Q: What does HSE06 on r²SCAN geometries give for an O atom (bonded to 3 Ga; 2.87 Å from the defect) at an O vacancy (charge 0; the missing O was bonded to 2 Ga and 1 Zn; nearest metals Ga at 1.6 Å, Ga at 1.6 Å, Zn at 2.3 Å, Ga at 2.9 Å and Ga at 3.2 Å) in amorphous Ga-Zn oxide (Ga:Zn = 5:1) (remark: such values missed their lab check; a learned potential made the glass)?
A: The C_Q (e²qQ/h) of ¹⁷O is 6.38 MHz.